Calculated properties

NdZn [#221] by r²SCAN → formation energy -0.34 eV per atom